compound  space group  theory  result
Hf2Pd9In  P4/mmm  r²SCAN  Hf 5d PDOS per atom integrated over occupied states 2.7; occupied Hf 5d band center relative to the Fermi level -3.19 eV; Pd 4d PDOS per atom integrated over occupied states 9.3; occupied Pd 4d band center relative to the Fermi level -2.96 eV; In 5s PDOS per atom integrated over occupied states 1.2; occupied In 5s band center relative to the Fermi level -5.61 eV
Zr5HgIn4  P4/mmm  r²SCAN  mean atomic volume 21.8 Å³ per atom
Ti3Cu4Si4  Immm  r²SCAN  plasma frequency ω_p 2.68 eV; root-mean-square Fermi velocity 3.00 ×10⁵ m/s; ρλ 22.8 ×10⁻¹⁶ Ω m²; ω_p,min 2.36 eV; largest principal value of ω_p 3.13 eV; ρλ product along the best axis 16.9 ×10⁻¹⁶ Ω m²
Ag4As  I4/m  r²SCAN  mean atomic volume 17.7 Å³ per atom